Simulation summary

crystal  symmetry  case  functional  remark  potential energy over the perfect crystal's (at 314.98 fs) [eV]  potential energy over the perfect crystal's (at 468.73 fs) [eV]
magnesia  Fm-3m  primary knock-on oxygen atom, individual trajectory, 184-atom cell, T = 0 K, struck atom bound to 6 Mg atoms and given 74 eV of kinetic energy, directed about 3° from [211] and 33° from the direction of a bonding partner, Mg atom 1.8 Å forward along the recoil axis at a lateral offset of 1.1 Å  r2SCAN molecular dynamics  the pseudopotentials are a few % off in the closest collision  23.48  17.52